Calculated properties

NiZn2Al6 (P-62m), (10-10) surface, 6.0 Å film / MGGAC / E_vac − EF 4.60 eV
NbMo₂SSe₅, neutral S-on-Se antisite defect (S_Se) (site 2 of 5) in a sheet, supercell of 27 atoms / HSE12 / E_vac − EF 5.73 eV
AlSn₄, (001)-oriented film, roughly 13 Å in thickness, outermost Sn sites occupied by Ge / r2SCAN / E_vac − EF 4.38 eV
Ag2Al (P21/m), (010) surface, 10.4 Å film / r2SCAN+SOC / E_vac − EF 4.11 eV
CuSbSe(010) (Pnma, No. 62), t_film = 8.2 Å / r2SCAN / E_vac − EF 4.96 eV
Sn3AsTe2 (I4/mmm), (110) surface, 6.1 Å film / r2SCAN / E_vac − EF 4.49 eV
Zr₂PtGe₂(001) (C2/m, No. 12), t_film = 17.4 Å / PBEsol / E_vac − EF 3.79 eV
Zr₂Pt₃Si₄(110) (Cmce, No. 64), t_film = 7.6 Å / HSE06 / E_vac − EF 4.55 eV
Cu3Sn (P63/mmc), (11-20) surface, 8.2 Å film / r2SCAN / E_vac − EF 4.45 eV
TiNi2Al5 (I4/mmm), (100) surface, 7.8 Å film / SG4 / E_vac − EF 4.46 eV
MoRh₃Zn₂(101) (P4/mmm, No. 123), t_film = 10.9 Å / OFR2 / E_vac − EF 4.23 eV
Hf2Ni2Au (P4/mbm), (100) surface, 6.9 Å film / r2SCAN / E_vac − EF 3.80 eV
CrPtNi3 (C2/m), (100) surface, 6.3 Å film / HISS / E_vac − EF 4.59 eV
D019 Ti₃Sn(0001) (P6₃/mmc, No. 194), t_film = 9.4 Å / LDA / E_vac − EF 4.59 eV
CeSbTe, (001) film, about 9 Å thick, with S for the outermost Te / PBEsol+SOC / E_vac − EF 4.08 eV
Ca₂RhIn₃(10-10) (P6₃/mmc, No. 194), t_film = 10.2 Å / r2SCAN / E_vac − EF 3.19 eV
Pt₃Sn₄(001) (C2/m, No. 12), t_film = 10.8 Å / optB88-vdW / E_vac − EF 4.66 eV
MgB(11-20) (R-3m, No. 166), t_film = 7.8 Å / WC / E_vac − EF 4.03 eV
Ti₃W₂Zn, (110)-oriented film, roughly 9 Å in thickness, outermost Ti sites occupied by Zr / HSE06 / E_vac − EF 4.29 eV
Co5Pt6Cu (Cmmm), (010) surface, 17.1 Å film / PBEsol / E_vac − EF 5.27 eV
YRuZn₂(100) (I4/mmm, No. 139), t_film = 6.0 Å / r2SCAN / E_vac − EF 4.17 eV
La6IrSn2 (P-62m), (10-10) surface, 7.3 Å film / HSE06 / E_vac − EF 2.57 eV
Au₈In(100) (C2/m, No. 12), t_film = 12.9 Å / r2SCAN / E_vac − EF 4.89 eV
Y2PdGe (Amm2), (010) surface, 11.6 Å film / r2SCAN / E_vac − EF 3.33 eV
CuZn₂Al(100) (I4/mmm, No. 139), t_film = 5.6 Å / rev-vdW-DF2 / E_vac − EF 4.66 eV
TiPdAl(10-10) (P6₃/mmc, No. 194), t_film = 3.8 Å / r2SCAN / E_vac − EF 4.54 eV
Nb₄InC₂P(11-20) (P-6m2, No. 187), t_film = 4.8 Å / HSEsol / E_vac − EF 4.02 eV
La₂Pd₂Cu(100) (Immm, No. 71), t_film = 6.8 Å / HISS+SOC / E_vac − EF 3.02 eV
ScAl2Si (I-4m2), (100) surface, 9.7 Å film / r2SCAN+D3(BJ) / E_vac − EF 3.89 eV
NbNi₂Zn₃(101) (P4/mmm, No. 123), t_film = 10.9 Å / LDA / E_vac − EF 4.38 eV
Ti2NbMoC4 (R-3m), (11-20) surface, 6.1 Å film / r2SCAN+SOC / E_vac − EF 3.92 eV
HfIn₂(010) (Cmmm, No. 65), t_film = 20.2 Å / PBEsol / E_vac − EF 3.99 eV